crystal & symmetry & system & functional & remark & E$_{surf}$ [J/m²] & measured \\
\hline
(10$\bar{1}$2) Fe$_{2}$Co$_{3}$Si surface & P$\bar{3}$m1 & - & r²SCAN & - & 2.4 & - \\
(001) HfZrIr surface & Pnma & - & r²SCAN & - & 1.9 & - \\
(112) Zr$_{4}$CoPd surface & I422 & - & r²SCAN & - & 1.8 & - \\
LaCO & C2/m & (11-1) surface & r²SCAN & - & 0.6 & - \\
Cd8Al8Sb7PTe8 & P1 & (01-2) surface & r²SCAN & - & 0.5 & - \\
(10$\bar{1}$) CsBiSiS$_{4}$ surface & P2$_{1}$/c & - & r²SCAN+rVV10 & - & 0.3 & - \\
(0001) CaPd$_{2}$In surface & P6$_{3}$/mmc & - & r²SCAN & - & 0.9 & - \\
(511) In$_{3}$AsSe$_{3}$ surface & Cm & - & r²SCAN+rVV10 & - & 0.6 & - \\
(116) YPd$_{2}$Si$_{2}$ surface & I4/mmm & - & GGA-PBEsol & - & 1.6 & - \\
B2 ScMg & Pm-3m & (310) surface & r²SCAN & - & 1.2 & - \\
(0001) Ti$_{6}$ZnSb surface & P$\bar{6}$m2 & - & GGA-PBEsol & - & 1.8 & - \\
(11$\bar{2}$4) BaAuSb surface & P6$_{3}$/mmc & - & r²SCAN & - & 0.6 & - \\
(11$\bar{1}$) Ag$_{8}$MnGa$_{7}$O$_{16}$ surface & C2/m & - & r²SCAN & - & 0.8 & - \\
(101) Hf$_{2}$Si surface & I4/mcm & - & DFT-LDA & - & 2.5 & - \\
(130) CsDyZnO$_{3}$ surface & Cmcm & - & r²SCAN & - & 0.5 & - \\
(0001) PrIrI surface & P$\bar{3}$m1 & - & r²SCAN+rVV10 & - & 0.1 & - \\
(10$\bar{1}$0) ScTi surface & P$\bar{6}$m2 & - & r²SCAN+rVV10 & - & 1.7 & - \\
(100) ScInN$_{2}$ surface & Pna2$_{1}$ & - & r²SCAN & - & 1.5 & - \\
(123) Ni$_{8}$ZnSi$_{2}$ surface & Immm & no spin & r²SCAN & - & 2.0 & - \\
(213) PdBe$_{3}$ surface & I4/mmm & - & r²SCAN & - & 2.0 & - \\
ZrRhSi2 & Pnma & (010) surface & r²SCAN & - & 1.6 & - \\
(01$\bar{2}$) CdSnGeAsP surface & P1 & - & r²SCAN & - & 0.5 & - \\
(210) LaNiAg surface & Pnma & no spin & r²SCAN & - & 0.9 & - \\
(100) ferroelectric orthorhombic ZrO$_{2}$ surface & - & - & r²SCAN & perhaps lowered by a distortion & 1.4 & ZrO2 (monoclinic, P21/c): mean surface energy = 2.9 J/m² (surface enthalpy, hydrated surface, averaged over facets, calorimetry on nanoparticles) \\
In5SnSb3Te & C2221 & (150) surface & r²SCAN+rVV10 & - & 0.5 & - \\
SrZnAs2O7 & P21/c & (011) surface & r²SCAN & - & 0.7 & - \\
(411) Bi$_{2}$Ti$_{2}$O$_{7}$ surface & Fd$\bar{3}$m & - & r²SCAN & perhaps lowered by a distortion & 1.0 & - \\
ZnAl2Se2S2 & C2 & (11-1) surface & r²SCAN+rVV10 & may be polar & 0.7 & - \\
(101) Rb$_{3}$Nb(O$_{2}$)$_{4}$ surface & I$\bar{4}$2m & - & r²SCAN & may be polar & 0.5 & - \\
(102) Sc$_{2}$Au surface & Pnma & - & r²SCAN & - & 1.5 & - \\
(021) Gd$_{7}$Ir$_{2}$Te$_{2}$ surface & Imm2 & - & r²SCAN+rVV10 & - & 1.0 & - \\
(1$\bar{1}$1) Ga$_{2}$SeS$_{5}$ surface & P1 & - & r²SCAN+rVV10 & - & 0.3 & - \\